rhombohedral B$_{6}$As (10-11) deposited on orthorhombic RbO (001), coincidence cell 2 by r2SCAN+rVV10 -> work per unit area to separate the interface into two free surfaces 0.446 J/m^2, shortest interatomic distance across the interface 3.46 Å, interfacial dipole energy 3.65 eV
P63mc InN(10-10) on Pnma TaVO5(100) by r2SCAN+rVV10 with HSE06 band edges -> hole barrier from the film into the substrate 2.79 eV, electron barrier from the substrate into the film -0.0224 eV
trigonal Te (10-10)/triclinic HfZrO$_{4}$ (110) [baddeleyite (110)] stack by r2SCAN+rVV10 with HSE06 band edges -> hole barrier from the film into the substrate 2.46 eV, electron barrier from the substrate into the film -2.50 eV
cubic CsHgF$_{3}$ (100) deposited on rhombohedral BaNiF$_{6}$ (11-20) by r2SCAN+rVV10 -> work per unit area to separate the interface into two free surfaces 0.548 J/m^2, shortest interatomic distance across the interface 2.30 Å, interfacial dipole energy -0.877 eV